First-principles data

Within r2SCAN+rVV10, Br₈CdIn₃Na₃ (R3̄m) is found to have a heat of formation of -1.18 eV atom⁻¹.
CuSb₂Ti₈ (C2/m) was studied in r²SCAN, where its heat of formation equals -0.29 eV atom⁻¹.
AsKRa (Pnma) was studied in r2SCAN+rVV10, where its heat of formation equals -0.89 eV atom⁻¹.
CsPbBO3 (P213) was studied in r²SCAN, where its heat of formation equals -2.03 eV atom⁻¹.
Within r²SCAN, As₂NiPd₂ (Ibam) is found to have a heat of formation of -0.38 eV atom⁻¹.
Within r²SCAN, AlMgS₄Y (Imma) is found to have a heat of formation of -1.74 eV atom⁻¹.
AlSb₂Zr₆ (P6̄2m) was studied in r²SCAN, where its heat of formation equals -0.67 eV atom⁻¹.
Within r2SCAN+rVV10, Cl₄CsKPb (I4mm) is found to have a heat of formation of -1.88 eV atom⁻¹.
Within r²SCAN, BaGeLiNaS₄ (I4̄) is found to have a heat of formation of -1.43 eV atom⁻¹.
Within r²SCAN, S₄TbTm (Cm) is found to have a heat of formation of -2.00 eV atom⁻¹.
rock-salt TbSe (Fm-3m) was studied in r²SCAN, where its heat of formation equals -2.04 eV atom⁻¹.
OsSc₂Zn (P4/mmm) was studied in r²SCAN, where its heat of formation equals -0.50 eV atom⁻¹.
AlCu₆Sc (Pm3̄) was studied in r²SCAN, where its heat of formation equals -0.13 eV atom⁻¹.
C₁₄H₁₆Cl₂N₄O₄ (C2/c) was studied in r2SCAN+rVV10, where its heat of formation equals -0.34 eV atom⁻¹.
Within r2SCAN+rVV10, S₅Sb₂Sr₂ (Ima2) is found to have a heat of formation of -1.20 eV atom⁻¹.
Al₆GeW (Pm3̄) was studied in r²SCAN, where its heat of formation equals -0.08 eV atom⁻¹.